Simulation summary

InP (F-43m, no. 216), in tension along [110], other stresses relaxed | r²SCAN | length of the most stretched In–P bond at 25% tensile strain 2.795 Å | length of the most stretched In–P bond at 26.2% tensile strain 2.801 Å | length of the most stretched In–P bond at 27.5% tensile strain 2.805 Å